Computed values

When the neutral chromium vacancy (Vac(Cr)) (site 1 of 3) in V3Cr5 in Cmmm (32-atom supercell) is calculated with GGA-PBEsol, the density of states within about 0.4 eV of the Fermi level is 0.918 states/eV per atom.